Computed values

When ErAgSn in P-62m is calculated with SevenNet-l3i5 (machine-learned potential), the volume is 23.5 Å³ per atom.